DFT results

- elemental ruthenium (Ru) (P6_3/mmc), Si_Ru-O_i pair, supercell with 96 lattice sites: PBEsol on rescaled r2SCAN geometries (remark: not checked against measurements; only an order of magnitude, with no vibrational entropy) base-10 logarithm of the mass-action constant for pair formation at 100 °C (dilute solution, concentrations per host atom) 17.9, base-10 logarithm of the mass-action constant for pair formation at 400 °C (dilute solution, concentrations per host atom) 10.0